Computed values

Formula & Symmetry & Method & Bulk modulus [GPa] \\
\hline
Nb5B6 & Cmmm & r2SCAN & 280 \\